| crystal | symmetry | system | method | remark | result |
|---|---|---|---|---|---|
| LiScPdGe | No. 215 | -1% biaxial strain in the (111) plane | EV93 | doubtful: the cells may differ in a second way, such as a distortion that only some of them made, so their differences needn't come from the stated change | electronic density of states near the Fermi level (within about 0.4 eV) 0.460 states/eV per atom |
| C₂₀H₂₀F₆O₄PS₁₂ | No. 2 | +1.5% uniaxial strain along [010] | TM | - | electronic density of states near the Fermi level (within about 0.4 eV) 0.068 states/eV per atom |
| Pd₂₀AgAu₃ | No. 139 | - | PBEsol | - | electronic density of states near the Fermi level (within about 0.4 eV) 1.449 states/eV per atom |
| ordered Au₂Zn₀.₅Cd₀.₅O₄ | No. 216 | - | rSCAN | doubtful: the cells may be in different spin or electronic states, so their differences needn't come from the stated change | electronic density of states near the Fermi level (within about 0.4 eV) 0.858 states/eV per atom |
| Sn₂Si₄C₃Ge₃ | No. 25 | +1% biaxial strain in the (010) plane | LDA | - | electronic density of states near the Fermi level (within about 0.4 eV) 0.052 states/eV per atom |
| CmPd₃ | No. 221 | +3% uniaxial strain along [110], other dimensions held | rVV10 | - | electronic density of states near the Fermi level (within about 0.4 eV) 0.540 states/eV per atom; max. atomic spin moment m_s 6.641 μ_B |
| FeAu3C6N6 | P-31m | - | mBEEF | - | electronic density of states near the Fermi level (within about 0.4 eV) 0.437 states/eV per atom; max. atomic spin moment m_s 0.013 μ_B |
| Y₃NiLiCuAl₃ | No. 190 | +2.4% biaxial strain in the (0001) plane, other dimensions held | PBEsol | - | electronic density of states near the Fermi level (within about 0.4 eV) 0.811 states/eV per atom; strain-induced change in total energy 10.31 meV per atom; mean in-plane normal stress in the tension-positive convention 3.532 GPa |
| Ta₂NbMo₃ | No. 139 | -2.25% biaxial strain in the (001) plane | LDA (VWN) | - | electronic density of states near the Fermi level (within about 0.4 eV) 0.692 states/eV per atom |
| V₂MoTe₆ | No. 2 | - | BEEF-vdW | - | electronic density of states near the Fermi level (within about 0.4 eV) 0.626 states/eV per atom; near-E_F spin polarization 19.71 %; max. atomic spin moment m_s 1.103 μ_B |
| Ba₃Nb₂ZrO₉ | No. 164 | - | PBEsol | - | electronic density of states near the Fermi level (within about 0.4 eV) 0.227 states/eV per atom |
| PtV | P4/mmm | on the lattice of PtMn | LAK | doubtful: it relaxed to a cell whose proportions differ from the given one's by over 8% | electronic density of states near the Fermi level (within about 0.4 eV) 1.345 states/eV per atom |
| Sn5S7 | P-3m1 | - | rev-vdW-DF2 | - | electronic density of states near the Fermi level (within about 0.4 eV) 0.423 states/eV per atom |
| Ir6Al5Si | Cmmm | - | HSEsol | - | electronic density of states near the Fermi level (within about 0.4 eV) 0.407 states/eV per atom |
| Hf3TaSe8 | R-3m | - | r2SCAN+D3(BJ) | - | electronic density of states near the Fermi level (within about 0.4 eV) 0.288 states/eV per atom |
| SrPt2Zn3 | Cmcm | - | vdW-DF-C09 | - | electronic density of states near the Fermi level (within about 0.4 eV) 0.382 states/eV per atom |